DFT results

At the harmonic transition-state theory on r2SCAN+rVV10//rev-vdW-DF2 level, CH$_2$C(CH$_2$)CCH(a) → CH$_2$C(CH)CCH(a) + H(a) on the (110) face of CsCl-prototype RuSi terminated by both Ru and Si (remark: the same calculation in rev-vdW-DF2 missed its lab check on barriers) shows a log10 of the rate constant of the forward reaction in s⁻¹ at 200 °C of 6.6, a log10 of the rate constant of the forward reaction in s⁻¹ at 300 °C of 7.9, a log10 of the rate constant of the forward reaction in s⁻¹ at 400 °C of 8.8 and a lg(k$_{rev}$/s⁻¹) at 300 °C, site-normalised, unit coverages of 8.8.